Simulation summary

Ti2AgAl5 [P2] by EAM (force field) → lowest optical phonon frequency at Γ (imaginary shown as negative) 72.28 1/cm
ScAlN2 [C2/m] by DFT (PBEsol) → lowest optical phonon frequency at Γ (imaginary shown as negative) 209.6 1/cm, mean high-frequency relative permittivity 6.398, n_∞ (orientational average) 2.530
ordered W0.5Mo0.5O3 [Amm2], 3 GPa by DFT (PBE) → lowest optical phonon frequency at Γ (imaginary shown as negative) 62.41 1/cm, mean high-frequency relative permittivity 5.926, n_∞ (orientational average) 2.434
ordered Ba0.5Ca0.5Al4 [Cmmm] by DFT (PBEsol) → lowest optical phonon frequency at Γ (imaginary shown as negative) 55.30 1/cm
GeSi2 [P-3m1], +2% biaxial strain in the (0001) plane by DFT (PBE) → lowest optical phonon frequency at Γ (imaginary shown as negative) 72.79 1/cm
IrRh [P4/mmm], -2.25% biaxial strain in the (001) plane, other dimensions held by DFT (PBE) → lowest optical phonon frequency at Γ (imaginary shown as negative) 174.8 1/cm
MgZnSn2O6 [R3] by PBE+D3(BJ) → lowest optical phonon frequency at Γ (imaginary shown as negative) 122.4 1/cm
K2AgCoF6 [Fm-3m] by MACE-MPA-0 (machine-learned potential) → lowest optical phonon frequency at Γ (imaginary shown as negative) -69.33 1/cm
LaScTa2O8 [Cm] by MACE-MPA-0 (machine-learned potential) → lowest optical phonon frequency at Γ (imaginary shown as negative) 64.31 1/cm
PbNbO3 [Pm-3m] by PET-OMat-S (machine-learned potential) → lowest optical phonon frequency at Γ (imaginary shown as negative) 35.54 1/cm
In4Sb3N [P-43m] by DFT (r2SCAN) → lowest optical phonon frequency at Γ (imaginary shown as negative) 46.93 1/cm
GaAl2P3 [Imm2], in the unit cell of GaAl2As3 by PET-MAD-S 1.6 (machine-learned potential) → lowest optical phonon frequency at Γ (imaginary shown as negative) 120.6 1/cm
TiSe (titanium(II) selenide) [P63/mmc], (0001) biaxial strain, ε = +2.4% by SevenNet-l3i5 (machine-learned potential) → lowest optical phonon frequency at Γ (imaginary shown as negative) 152.7 1/cm
sphalerite (zinc(II) sulfide), (001) biaxial strain, ε = +1.5% by BLYP → lowest optical phonon frequency at Γ (imaginary shown as negative) 232.9 1/cm
Rb2PbPBr [Cmmm] by DFT (LDA) → lowest optical phonon frequency at Γ (imaginary shown as negative) 15.28 1/cm
ordered W0.5Mo0.5 [Cmmm], -0.8% [001] uniaxial strain by EAM (force field) → lowest optical phonon frequency at Γ (imaginary shown as negative) 154.7 1/cm
ordered In0.5Ga0.5N [P3m1], +3.6% shear deformation between [0001] and [1-100] by DFT (PBEsol) → lowest optical phonon frequency at Γ (imaginary shown as negative) 104.4 1/cm
MoSSe, nanosheet, under an in-plane biaxial strain of +3% by Stillinger-Weber (force field) → lowest optical phonon frequency at Γ (imaginary shown as negative) 131.7 1/cm
MgCuOS [Pmmm] by MACE-MPA-0 (machine-learned potential) → lowest optical phonon frequency at Γ (imaginary shown as negative) -312.6 1/cm
ScCa2TaO6 [Pmm2] by MACE-MPA-0 (machine-learned potential) → lowest optical phonon frequency at Γ (imaginary shown as negative) 67.00 1/cm
HgCdSTe [P-4m2] by DFT (r2SCAN) → lowest optical phonon frequency at Γ (imaginary shown as negative) 11.88 1/cm
B2 VRu [Pm-3m], -1% biaxial strain in the (001) plane by SevenNet-l3i5 (machine-learned potential) → lowest optical phonon frequency at Γ (imaginary shown as negative) 54.69 1/cm
ordered Hg0.25Zn0.75S [Pm], (010) biaxial strain, ε = +2% by Stillinger-Weber (force field) → lowest optical phonon frequency at Γ (imaginary shown as negative) 67.71 1/cm
hafnium nickel stannide half-Heusler, -4.5% [111] uniaxial strain by PET-MAD-S 1.6 (machine-learned potential) → lowest optical phonon frequency at Γ (imaginary shown as negative) 175.3 1/cm
B6P (boron subphosphide) [R-3m] by AM05 → lowest optical phonon frequency at Γ (imaginary shown as negative) 324.4 1/cm
CdS [P63mc] by DFT (PBE) → lowest optical phonon frequency at Γ (imaginary shown as negative) 26.15 1/cm
PtFe3 [P4/mmm], in the unit cell of MnFe3 by MACE-MPA-0 (machine-learned potential) → lowest optical phonon frequency at Γ (imaginary shown as negative) 168.3 1/cm
Al4P2AsSb [R3m] by DFT (r2SCAN) → lowest optical phonon frequency at Γ (imaginary shown as negative) 54.51 1/cm
Pt2Ni2SiGe3 [Pm] by MACE-MPA-0 (machine-learned potential) → lowest optical phonon frequency at Γ (imaginary shown as negative) 73.45 1/cm
RbO4Cl [F-43m], in the unit cell of CsO4Cl by DFT (PBE) → lowest optical phonon frequency at Γ (imaginary shown as negative) -58.60 1/cm
ReO3-type tungstic oxide, +2.4% [111] uniaxial strain by MACE-MPA-0 (machine-learned potential) → lowest optical phonon frequency at Γ (imaginary shown as negative) -131.0 1/cm
TiCu [P-6m2], -2.4% (0001) biaxial strain, out-of-plane dimension fixed by MACE-MPA-0 (machine-learned potential) → lowest optical phonon frequency at Γ (imaginary shown as negative) 116.9 1/cm